First-principles data

We ran GGA-PBEsol on ordered CsCl0.2Br0.8 (100) in I4/m (5.6 Å thick film) and found that its mean nearest-neighbour distance is 3.418 Å, its z_max − z_min of the slab's atomic positions is 5.292 Å and its smallest interatomic separation is 3.317 Å.

We ran rev-vdW-DF2 on a 2D form of α-mercurous molybdate in C2/c (thickness 1 layer) and found that its mean nearest-neighbour distance is 1.917 Å, its out-of-plane distance between the outermost atoms is 4.544 Å, its a-axis lattice constant is 4.925 Å and its b lattice parameter is 8.055 Å.

When a (110) film of GaAs (about 10 Å thick, with Sb for the outermost As) is calculated with GGA-PBE, the mean nearest-neighbour distance is 2.496 Å, the out-of-plane distance between the outermost atoms is 9.089 Å and the separation between a replacement atom and the closest atom in the rest of the thin film is 2.601 Å.

When the (100) surface of ScGaO3 in Pnma (5.4 Å film) is calculated with GGA-PBE, the mean nearest-neighbour distance is 1.913 Å, the z_max − z_min of the slab's atomic positions is 4.466 Å and the smallest interatomic separation is 1.879 Å.